Simulation summary

At the MACE-MPA-0+D3(BJ) (machine-learned potential) level, GaAl4P5 (Imm2) shows a bulk modulus K of 98 GPa.
According to GFN1-xTB (tight binding), Cu3AgCl4 (P-43m) has a bulk modulus K of 55 GPa.
According to EAM (force field), TiW4 (Fmmm) has a bulk modulus K of 244 GPa.
At the SevenNet-l3i5 (machine-learned potential) level, Be2Si2AsP3 (Pm) shows a bulk modulus K of 78 GPa.
According to LDA, InGa2Al2As5 (R3m) has a bulk modulus K of 71 GPa.
According to PBEsol, Sr2HfZrN4 (C2/m) has a bulk modulus K of 166 GPa.
At the PET-OMat-S+D3(BJ) (machine-learned potential) level, In2SeS (R3m) shows a bulk modulus K of 28 GPa.
According to r2SCAN+D3(BJ), Zn4S3Te (Amm2) has a bulk modulus K of 72 GPa.
At the MACE-MPA-0 (machine-learned potential) level, Co2ZnSn (P4/mmm) shows a bulk modulus K of 149 GPa.
At the PET-OMat-S (machine-learned potential) level, LiSbSeS (Cc) shows a bulk modulus K of 18 GPa.
According to PBEsol, K2Na2PCl (Pmn21) has a bulk modulus K of 16 GPa.
According to EAM (force field), Ti2Cu12AlNi (Fmm2) has a bulk modulus K of 75 GPa.
At the Stillinger-Weber (force field) level, Hg4Zn2SeS2Te3 (Pm) shows a bulk modulus K of 57 GPa.
At the MACE-MPA-0+D3(BJ) (machine-learned potential) level, InGaSc2O6 (Cm) shows a bulk modulus K of 122 GPa.
According to PBEsol, KNa2Cl3 (Immm) has a bulk modulus K of 22 GPa.
According to LDA, SnPbGe2Se4 (Pm) has a bulk modulus K of 40 GPa.
At the PBEsol level, bismuth orthoniobate (BiNbO4) (I41/amd) shows a bulk modulus K of 122 GPa.
According to PET-MAD-S 1.6 (machine-learned potential), B6AlInP4As4 (P1) has a bulk modulus K of 117 GPa.
At the MACE-MPA-0 (machine-learned potential) level, Ga2ScAlO6 (P1) shows a bulk modulus K of 142 GPa.
At the PET-OMat-S (machine-learned potential) level, WCoIr (Imma) shows a bulk modulus K of 285 GPa.
According to PBE, Ta2MoCo (Fm-3m) has a bulk modulus K of 217 GPa.
According to PET-OMat-S+D3(BJ) (machine-learned potential), Hg5Se2Te3 (C2) has a bulk modulus K of 42 GPa.
According to rVV10, ScSn2SbSe5 (P3m1) has a bulk modulus K of 43 GPa.
At the PET-OMAD-S (machine-learned potential) level, Zr3SnC4 (P-43m) shows a bulk modulus K of 143 GPa.
According to EAM (force field), AgPtAu (C2/c) has a bulk modulus K of 178 GPa.
At the PET-MAD-S 1.6+D3(BJ) (machine-learned potential) level, BiSbSeTe2 (R3m) shows a bulk modulus K of 32 GPa.
According to PBE, Si5Ge4Sn (Imm2) has a bulk modulus K of 69 GPa.
At the PBEsol level, WRuN (P4/nmm) shows a bulk modulus K of 357 GPa.
According to MACE-MPA-0 (machine-learned potential), Cd6SSe3Te2 (P3m1) has a bulk modulus K of 38 GPa.
According to PET-MAD-S 1.6 (machine-learned potential), W5Ge2Si8 (I4mm) has a bulk modulus K of 195 GPa.
According to MACE-MPA-0 (machine-learned potential), In6AlGaP8 (Pm) has a bulk modulus K of 71 GPa.
Measurements on CdO (Fm-3m) find a bulk modulus of 140 GPa. At the vdW-DF level, zincblende cadmium monoxide shows a bulk modulus K of 87 GPa.